DFT-r2SCAN run on BaPb3Ti4O12 in Pmm2 finished: electron effective mass = 0.93 electron masses
r²SCAN+rVV10 run on Cl6Cs2KRu in Fm-3m, No. 225 finished: electron effective mass = 7.30 electron masses
r²SCAN+rVV10 run on As2CaCdRb2 in P-4m2, No. 115 finished: electron effective mass = 0.15 electron masses
r²SCAN+rVV10 run on C15H14N2O in P-1, No. 2 finished: electron effective mass = 2.80 electron masses
r²SCAN+rVV10 run on Fr2PdS2 in Immm finished: electron effective mass = 1.70 electron masses
DFT-r2SCAN run on O4PRbSr in P2_1/m, No. 11 finished: electron effective mass = 0.49 electron masses
DFT-r2SCAN run on Ir3K4RhS8 in R-3m, No. 166 finished: electron effective mass = 0.57 electron masses
DFT-r2SCAN run on As2Rh in P2_1/c, No. 14 finished: electron effective mass = 0.39 electron masses